DFT results

We ran HSE06@PBE on a sheet of MoSe2 and found that its calculated smallest direct gap is 1.922 eV.
When PtPd<sub>2</sub>NiSi<sub>4</sub> in Pm (+2.25% [010] uniaxial strain) is calculated with LAK, the density of states within about 0.2 eV of the Fermi level is 0.260 states/eV per atom.
When MgCdZn<sub>2</sub>O<sub>4</sub> in Amm2 ((001)-plane biaxial strain: -1.2%) is calculated with PBEsol+D3(BJ), the electron effective mass is 0.17 electron masses.
When NaLaHfSnO6 in I-4 (-1.6% uniaxial strain along [110]) is calculated with r2SCAN, the hole mass (harmonic mean over directions) is 1.754 m_e, the energy relative to the unstrained cell is 2.887 meV/atom and the uniaxial stress, positive in tension is -4.311 GPa.
When MnPtTe<sub>2</sub> in P-3m1 is calculated with PBE, the magnetic moment is 0.00 μB per atom.
When Cs2CuInBr6 in Fm-3m is calculated with PBE, the lowest optical phonon at the zone centre (negative if imaginary) is -58.76 cm⁻¹.
We ran MACE-MPA-0 (machine-learned potential) on Ba<sub>3</sub>HfTi<sub>2</sub>O<sub>9</sub> in P4/mmm (-1% [001] uniaxial strain) and found that its energy relative to the unstrained cell is 1.054 meV/atom and its uniaxial stress, positive in tension is -2.492 GPa.
When RhRu2Ni in P3m1 is calculated with r2SCAN, the density of states within about 0.2 eV of the Fermi level is 1.172 states/eV per atom and the mean Fermi velocity is 3.466 10⁵ m/s.
When sodium iron arsenide in P4/nmm ((001)-plane biaxial strain: -2%) is calculated with PBE (remark: doubtful), the density of states within about 0.2 eV of the Fermi level is 0.613 states/eV per atom.
When Al<sub>2</sub>PAs in P3m1 is calculated with PBEsol, the shear modulus (Hill average) is 40.91 GPa, the Young's modulus (Hill average) is 104.7 GPa, the elastic constant C11 is 139.7 GPa, the elastic constant C12 is 55.54 GPa and the elastic constant C13 is 40.75 GPa.
When ZnHgSeTe in R3m (with the lattice vectors of CdHgSeTe) is calculated with PBE, the lowest optical phonon at the zone centre (negative if imaginary) is 32.94 cm⁻¹.
When Mn<sub>2</sub>FeCo<sub>3</sub>Ni<sub>6</sub> in Pmm2 ((001)-plane biaxial strain: +1.6%) is calculated with PBE, the lattice constant a is 3.603 Å, the lattice constant b is 3.606 Å, the lattice constant c is 10.52 Å, the density is 8.439 g/cm³, the mean distance to the nearest neighbour is 2.498 Å and the shortest distance from Mn to its first shell of neighbours is 2.491 Å.
We ran PBEsol on Nb<sub>4</sub>V<sub>2</sub>C<sub>3</sub>N<sub>3</sub> in P3m1 (under biaxial strain of +3% in the (11-20) plane, other dimensions fixed) and found that its density of states within about 0.4 eV of the Fermi level is 0.534 states/eV per atom, its energy relative to the unstrained cell is 36.74 meV/atom and its mean in-plane stress, positive in tension is 17.44 GPa.
When chromium(II,III) fluoride in C2/c (-2.25% [010] uniaxial strain) is calculated with PBE, the longest distance from Cr to its first shell of neighbours is 1.987 Å and the mean transverse strain is 0.079 %.
We ran PET-OMat-S (machine-learned potential) on HfNbGe2Si2 in C2 (-0.5% uniaxial strain along [010]) and found that its volume is 16.2 Å³ per atom.
We ran PBEsol on CaCH<sub>2</sub>O<sub>3</sub>Cl in C2/m (under biaxial strain of +2% in the (001) plane, other dimensions fixed) and found that its mean distance to the nearest neighbour is 1.425 Å, its shortest distance from O to its first shell of neighbours is 1.000 Å and its longest distance from O to its first shell of neighbours is 1.267 Å.
When LiMg<sub>6</sub>FeO<sub>8</sub> in P4/mmm is calculated with PBE+U, the lattice constant a is 4.205 Å and the lattice constant c is 8.541 Å.
When ZrOS in I-4m2 is calculated with PBEsol (remark: doubtful: the gap is so narrow that the bands may be inverted), the hole mass (harmonic mean over directions) is 0.785 m_e.
We ran HSE06+D3(BJ) on a sheet of CdBi<sub>2</sub>Se<sub>4</sub> (with the lattice vectors of PbBi<sub>2</sub>Se<sub>4</sub>) and found that its calculated smallest direct gap is 1.742 eV.
We ran PBEsol on TiNiSi<sub>2</sub> in P4/mmm and found that its lattice constant a is 3.777 Å, its lattice constant c is 3.501 Å, its density is 5.412 g/cm³ and its mean distance to the nearest neighbour is 2.575 Å.
We ran PBE0@PBE on AlNbN2Br2 in Pm (+0.5% biaxial strain in the (100) plane) and found that its calculated smallest direct gap is 3.974 eV.
We ran PBE on rutile hafnium oxide ((001)-plane biaxial strain: -1.5%) and found that its strain normal to the (001) plane is 0.979 %.
When SiGe in R-3m ((0001)-plane biaxial strain: +0.5%) is calculated with PET-MAD-S 1.6 (machine-learned potential), the lowest optical phonon at the zone centre (negative if imaginary) is 80.82 cm⁻¹.
We ran PET-OMAD-S (machine-learned potential) on In<sub>4</sub>GaNAs<sub>4</sub> in I-4m2 and found that its elastic constant C44 is 35.59 GPa.